CO-covered Al-terminated θ-CuAl2(001), 1.46 nm² cell / RPBE//rev-vdW-DF2 (remark: not checked against measurements; the surface itself rearranges) / average binding energy per adsorbate at 5.5 per nm², with negative meaning bound -0.29 eV / average binding energy per adsorbate at 17.1 per nm², with negative meaning bound 0.05 eV
bare C54 TiSi2(001) surface, reaction [C4H9S]* + HfCl4 → Cl* + [C4H9S]HfCl3 at a full inhibitor layer of butanethiol (bound by BuSH → C4H9S* + H*; 5.1 per nm²), 1.57 nm² cell / optB88-vdW//r²SCAN+rVV10 (remark: not checked against measurements; a higher saddle may lie on the way; from a constrained structure, not a true saddle; other bonds change too; the slab has a lower form) / E_TS relative to the separated reactants 2.01 eV / activation energy from the adsorbed state 2.57 eV
amorphous Si2N2O network, one H2O molecule, at one cell's bottleneck, in a ring of 7 Si, 5 N and 2 O atoms, centred 1.89 Å from the nearest atom of the undisturbed glass, closest contact H to O 1.29 Å / r²SCAN+rVV10 (remark: not checked against measurements; a learned potential made the glass; for the intact gas, which may also react with the glass) / bottleneck energy of the easiest permeation path through the glass, relative to the permeant in vacuum 2.77 eV / percolation barrier for diffusion through the glass, measured from the deepest site 3.53 eV / change in the permeation barrier due to zero-point motion 0.11 eV
R3m InGaZnO4 with Ti substituted for 6.25% of the Ga atoms (7.7×10²⁰ cm⁻³), crystal with Ga and Zn in separate layers, periodic array of neutral dopants, at the undoped r2SCAN lattice, no spin-orbit coupling / DFT-r2SCAN (remark: the same calculation in HSE06 missed its lab check) / theoretical electron-induced band gap change in the pristine host (jellium model, equal carrier density) -0.001 eV / increase in the absorption threshold energy on adding the same number of electrons to the undoped host in jellium 1.007 eV / optical mass m_opt with the donors replaced by host atoms and jellium at the same free-electron count 0.390 m₀ / Drude plasma frequency of the pristine host with the same electron concentration and a uniform compensating background 1.65 eV
low-density amorphous InGaZnO4 (5.53 g/cm³), In atom (neighbours O at 2.10, 2.12, 2.14 and 2.23 Å; H at 1.81 Å; nearest metal Ga at 3.16 Å; 1.81 Å from the defect) at interstitial H (charge -1; as H on metal; nearest metals In at 1.8 Å, In at 2.1 Å, Zn at 2.9 Å, In at 3.4 Å and In at 3.5 Å) / r²SCAN ΔSCF (remark: not checked against measurements; a learned potential made the glass; usually not the lowest form at this charge; without the cell's charged background, about 0.2 eV higher per unit of positive charge) / In 3d BE shift vs. mean In BE of the defect-free film -0.09 eV
an N dangling bond (backed by two Si) near the interface of Si3N4 on the polar faces of Al0.25Ga0.75N, 3.3 Å into the amorphous Si3N4 from interface 2, the N face, (000-1), of Al0.25Ga0.75N against Si3N4, total charge 0, reaction: N• + H2 → N-H + H / DFT-r2SCAN (remark: one path at one site in one model; the released atom ends up bonded, not free; more than one step, with one saddle converged; not checked against measurements) / reverse activation energy 1.73 eV
the gas-phase reaction GaH2(tBu) → GaH3 + Me2C=CH2 / PBE0-D3(BJ) / imaginary frequency of the transition state (absolute value) 888 1/cm / breaking C-H bond length in the transition state 1.653 Å / breaking Ga-C bond length in the transition state 2.154 Å / TS Ga-H bond distance (bond being made) 1.666 Å
SiF4 on dehydrated amorphous SiO2 with strained, exposed Si and 1.4 free OH/nm², coverage 0.69 per nm², reacted: split into SiF3 (on O) and F (on Si), 1 Si-F bond opened / ωB97M-V//r²SCAN+rVV10 (remark: the same calculation in r2SCAN+rVV10 missed its lab check; one small patch, and a learned potential made the glass; the surface is metastable, as it has a lower form; other products may be lower) / adsorption energy of the reacted state relative to the gas-phase molecule (negative if exothermic) -3.32 eV
AlN [P63mc], wurtzite structure, in shear on (10-11) along [-12-10], other stresses relaxed / RPBE (remark: not checked against measurements) / engineering shear strain at peak shear stress 24.5 %
freestanding (010)-oriented monoclinic Hf0.5Zr0.5O2 (P21/c) thin film with a thickness of 6 cation layers, Hf and Zr in alternate planes, with 2 × (O replaced by NH) on each face per 27 Å² cell / PBEsol on r²SCAN+rVV10 geometries (remark: not checked against measurements; sensitive to the arrangement of H) / magnitude of the vacuum-level step across the film 0.02 eV
4H-SiC [P63mc], O on C's site next to interstitial O, 4H polytype, charge +2, on the C site with 4 Si at 1.88 to 1.90 Å / DFT-r2SCAN (remark: such values missed their lab check; the frozen core may make Si's shifts 10 to 20% too large) / initial-state ΔBE(Si 2p) vs. defect-free crystal (single atom at r = 1.3 Å from defect center) 1.85 eV / initial-state ΔBE(Si 2p) vs. defect-free crystal (single atom at r = 2.2 Å from defect center) 1.85 eV / initial-state Si 2p core-level shift (CLS) in binding energy vs. pristine bulk, mean over 2 atoms 2.5 Å from the defect centre 1.58 eV / initial-state ΔBE(Si 2p) vs. defect-free crystal (single atom at r = 3.2 Å from defect center) 0.49 eV / initial-state ΔBE(Si 2p) vs. defect-free crystal (single atom at r = 3.3 Å from defect center) 0.50 eV
reaction Rh(acac)(CO)2* → Rh(CH3C(O)CHC(CH2)O)(CO)2* + H* on Rh(111) precovered with 1.3 acac per nm², 1.57 nm² cell, acac: acetylacetonate / rev-vdW-DF2 / C-H bond length in the transition state (breaking bond) 1.48 Å / absolute value of the transition-state imaginary frequency, frozen slab 943 1/cm / Q_ads^TS (Bader, net) -0.54 e / ΔE_ZPE‡ for the forward reaction -0.14 eV